Calculated properties

amorphous ZrO2, one Ne atom, at one cell's lowest site, centred 2.28 Å from the nearest atom of the undisturbed glass, closest contact Ne to O 2.48 Å, at rest by r²SCAN+rVV10 (remark: a learned potential made the glass) → Bader charge of Ne -0.05 e, largest displacement of an atom of the glass 0.30 Å, strain energy of the glass 0.12 eV